## cubic Mn$_{7}$Co (#229)
r²SCAN results
volume per atom: 14 A^3/atom